Simulation summary

With r2SCAN + SOC, we obtain for hole-type charge carriers in ScAlO₃ (R3̄) a max. power factor/τ (T = 300 K) of 32 ×10¹⁰ W/(m K² s), a max. power factor/τ (T = 600 K) of 40 ×10¹⁰ W/(m K² s) and a max. power factor/τ (T = 900 K) of 42 ×10¹⁰ W/(m K² s).
With HSE06 + SOC, we obtain for mobile electrons in NaCd₄P₃ (R3̄m) a max. power factor/τ (T = 300 K) of 1.6 ×10¹⁰ W/(m K² s), a max. power factor/τ (T = 600 K) of 12 ×10¹⁰ W/(m K² s) and a max. power factor/τ (T = 900 K) of 35 ×10¹⁰ W/(m K² s).
Calculations on mobile electrons in Zn₄B₆O₁₂Te (I4̄3m) with r2SCAN + SOC yield a max. power factor/τ (T = 300 K) of 2.7 ×10¹⁰ W/(m K² s), a max. power factor/τ (T = 600 K) of 7.3 ×10¹⁰ W/(m K² s) and a max. power factor/τ (T = 900 K) of 13 ×10¹⁰ W/(m K² s).
With r2SCAN + SOC, we obtain for mobile electrons in Ta₃O₆N (Cm) a max. power factor/τ (T = 300 K) of 5.3 ×10¹⁰ W/(m K² s), a max. power factor/τ (T = 600 K) of 10 ×10¹⁰ W/(m K² s) and a max. power factor/τ (T = 900 K) of 13 ×10¹⁰ W/(m K² s).
Calculations on hole-type charge carriers in Cu₂CdGeSe₄ (Pc) with r2SCAN + SOC (remark: The undoped crystal's own electrons and holes change the coefficient by 10 μV/K or more up to 10¹⁸ per cm³ at 300 K, up to 10¹⁹ at 600 K and up to 10²⁰ at 900 K, and the second set's often at heavier doping and lower temperature too. Those values, of which some even have their sign reversed, hang on the gap, and on giving electrons and holes the same relaxation time. r2SCAN usually makes a gap too narrow. HSE06 gives these bands a gap of 0.85 eV) yield a maximum PF/τ at room temperature with a Seebeck coefficient of at least 100 μV/K in magnitude of 5.8 ×10¹⁰ W/(m K² s).
With HSE06 + SOC, we obtain for electrons in ZnScF5 (C2/c) a maximum PF/τ at room temperature with a Seebeck coefficient of at least 100 μV/K in magnitude of 3.4 ×10¹⁰ W/(m K² s).
Calculations on electrons in K2ThF6 (P-62m) with r2SCAN + SOC (remark: The electrons are so heavy that they may hop rather than move in bands, which the calculation assumes) yield a max. power factor/τ (T = 300 K) of 4.8 ×10¹⁰ W/(m K² s), a max. power factor/τ (T = 600 K) of 4.0 ×10¹⁰ W/(m K² s) and a max. power factor/τ (T = 900 K) of 3.9 ×10¹⁰ W/(m K² s).
With r2SCAN + SOC, we obtain for hole-type charge carriers in MgPSeS₂ (C2/m) a max. power factor/τ (T = 300 K) of 13 ×10¹⁰ W/(m K² s), a max. power factor/τ (T = 600 K) of 26 ×10¹⁰ W/(m K² s) and a max. power factor/τ (T = 900 K) of 35 ×10¹⁰ W/(m K² s).
Calculations on holes in Sc2HfS5 (Cmcm) with HSE06 + SOC yield a max. power factor/τ (T = 300 K) of 5.5 ×10¹⁰ W/(m K² s), a max. power factor/τ (T = 600 K) of 15 ×10¹⁰ W/(m K² s) and a max. power factor/τ (T = 900 K) of 27 ×10¹⁰ W/(m K² s).
Calculations on holes in Mg4ZrN4 (P-1) with r2SCAN + SOC yield a max. power factor/τ (T = 300 K) of 10 ×10¹⁰ W/(m K² s), a max. power factor/τ (T = 600 K) of 14 ×10¹⁰ W/(m K² s) and a max. power factor/τ (T = 900 K) of 16 ×10¹⁰ W/(m K² s).
With HSE06 + SOC, we obtain for hole-type charge carriers in ScSnSe₃ (Cmc2₁) a max. power factor/τ (T = 300 K) of 0.050 ×10¹⁰ W/(m K² s), a max. power factor/τ (T = 600 K) of 0.15 ×10¹⁰ W/(m K² s) and a max. power factor/τ (T = 900 K) of 0.19 ×10¹⁰ W/(m K² s).
With HSE06 + SOC, we obtain for electrons in ZnGa2TeSe3 (P1) a maximum PF/τ at room temperature with a Seebeck coefficient of at least 100 μV/K in magnitude of 2.8 ×10¹⁰ W/(m K² s), a maximum PF/τ at 600 K with a Seebeck coefficient of at least 100 μV/K in magnitude of 11 ×10¹⁰ W/(m K² s) and a maximum PF/τ at 900 K with a Seebeck coefficient of at least 100 μV/K in magnitude of 33 ×10¹⁰ W/(m K² s).